DFT results

| Compound | Space group | Case | Method | Remark | Result |
|---|---|---|---|---|---|
| a free-standing (111) film of 5 cation layers cut from polar orthorhombic (Pca21) HfO2 | - | polar axis c, in-plane lattice relaxed, with areas as cut, bare | r2SCAN on r2SCAN+rVV10 geometries | not checked against measurements; includes the effect of the field from its faces' net charge | excess energy per surface area (mean of both faces, relative to the crystal) 1.481 J/m²; energy relative to the bulk monoclinic (P21/c) phase 476.8 meV per cation |
| CH3CH2OH* → CH2CH2OH* + H* on Rh(111) precovered with 6.0 Cl/nm² | - | slab cell with a surface area of 1.01 nm² | RPBE//rev-vdW-DF2 | not checked against measurements | reaction energy (each species adsorbed separately) 0.85 eV |
| NiSi(010) (clean surface, Pnma indexing, b = shortest axis) | - | C atom (in C5H5; bonded to H and 2 C, and to Ni of the surface; one of 4 alike) of reacted MgCp2 (split into C5H5Mg (on Ni) and C5H5 (on Ni and Si)), adsorbed at an areal density of 0.89/nm² | r2SCAN ΔSCF on r2SCAN+rVV10 geometries | its lab check passed, but had no case like this; the thin slab distorts; the surface is metastable, as it has a lower form; other products may be lower | core-level C 1s binding energy (from the Fermi level, calibrated to one measured line) 284.40 eV |
| amorphous Ga-Zn-O with Ga:Zn = 1:1 | - | Ga atom (bonded to 4 O; to 5 O without the defect; 3.71 Å from the defect) at an O vacancy (charge +2; the missing O was bonded to 1 Ga and 3 Zn; nearest metals Zn at 2.0 Å, Zn at 2.3 Å, Zn at 2.5 Å, Ga at 3.2 Å and Ga at 3.2 Å) | LAK on r2SCAN geometries | such values missed their lab check; a learned potential made the glass; includes a lasting rearrangement of the glass | quadrupole coupling C_Q of ⁷¹Ga -28.2 MHz |
| an isolated pair of neutral Pd and Cd atoms | - | lowest electronic state found, spin-unrestricted | scalar-relativistic r2SCAN | - | net number of unpaired spins (0.4 Å apart) 6; net number of unpaired spins (0.45 Å apart) 4; net number of unpaired spins (0.5 Å apart) 6; net number of unpaired spins (0.6 Å apart) 0.00; net number of unpaired spins (0.7 Å apart) 0.00; net number of unpaired spins (0.8 Å apart) 0.00 |
| hexagonal La2O3 | P-3m1 | interstitial Ti | DD-RSH-CAM | - | distance from the Ti atom to its nearest neighbour, O (charge +4) 1.76 Å; distance from the Ti atom to its nearest neighbour, O (charge +2) 2.23 Å; distance from the Ti atom to its nearest neighbour, O (charge +1) 2.29 Å; distance from the Ti atom to its nearest neighbour, O (charge 0) 2.26 Å; distance from the Ti atom to its nearest neighbour, O (charge -1) 2.23 Å; distance from the Ti atom to its nearest neighbour, O (charge -2) 2.11 Å |
| Sn atom dissolved interstitially in amorphous Ru50Ta50 | - | inserted into the largest voids, then relaxed, average over sites | r2SCAN | a learned potential made the glass | Bader charge of Sn (at the easiest hop's saddle) -0.03 e; Bader volume of Sn (at the easiest hop's saddle) 18.8 Å³; magnetic moment of Sn (at the easiest hop's saddle) 0.0 μB; distance from Sn to its nearest atom (at the easiest hop's saddle) 2.57 Å |
| gas-phase elimination of atomic chlorine from BiCl3⁺ yielding BiCl2⁺ | - | - | ωB97M-V//ωB97X-D3(BJ) | not checked against measurements | dissociation energy at 0 K 0.92 eV |